Calculated properties

W diffusion along the (11-22)[1-100] symmetric tilt grain boundary in hcp Ru by RPBE (remark: the same calculation in r2SCAN missed its lab check) -> energy of substitutional W relative to the lowest-energy W configuration there 0.00 eV, relative energy of the substitutional W–vacancy pair on Ru sites, referenced to the most stable W state there 2.10 eV